{"formula": "CaAuAs (11-20) surface", "sg": "P-6m2", "case": "19.5 Å film", "xc": "hybrid DFT (HSE06)", "work function φ [eV]": 3.9}
{"formula": "ErCo2Ge2", "sg": "I4/mmm", "xc": "DFT (r2SCAN)", "remark": "doubtful: it includes the strain energy of another functional's geometry", "heat of formation [eV per atom]": -0.5}
{"formula": "TaRuCu2", "sg": "I4/mmm", "xc": "DFT (r2SCAN)", "cell volume per atom [Å^3/atom]": 14}
{"formula": "Sr3Bi2Se6", "sg": "R-3m", "case": "As atom occupying a Bi lattice site (As_{Bi}), 1 in 6", "xc": "rVV10", "substitution energy [eV]": 0.9}
{"formula": "ordered Ta2Ge0.5Si0.5", "sg": "P4/mcc", "xc": "DFT (PBEsol)", "heat of formation [eV per atom]": -0.5}
{"formula": "FeCo6Ga5 (010) surface", "sg": "Cmmm", "case": "12.1 Å film", "xc": "PET-OMat-S (machine-learned potential)", "specific surface energy [J/m²]": 1.4}
{"formula": "SrHgO2", "sg": "R-3m", "case": "(11-20) surface, 11.5 Å film", "xc": "rSCAN", "ionization energy [eV]": 4.7}
{"formula": "NbMo3S4Se4", "sg": "P-6m2", "case": "neutral S-on-Se antisite (next to 3 Mo), 36-atom cell", "xc": "rVV10", "average DOS within approximately ±0.4 eV of the Fermi level [states/eV per atom]": 0.237}
{"formula": "Ca2Rh (101) surface", "sg": "I4/mcm", "case": "9.2 Å film", "xc": "hybrid DFT (HSE06)", "average DOS within approximately ±0.2 eV of the Fermi level [states/eV per atom]": 0.508}
{"formula": "Zr5GeN8", "sg": "I-4", "xc": "DFT (PBEsol)", "remark": "doubtful: the cell and its end members may not have kept one structure", "mixing enthalpy with respect to I-43d Zr3N4 and I-43d Ge3N4 [meV/atom]": 162.6}
{"formula": "La4ZrTi3Si4", "sg": "I-42m", "xc": "PET-OMAD-S (machine-learned potential)", "cell volume per atom [Å^3/atom]": 23}
{"formula": "CoPdPt2Se6", "sg": "R-3", "xc": "DFT (PBEsol)", "polycrystalline shear wave velocity [km/s]": 1.705, "θ_D from elastic constants [K]": 211.7}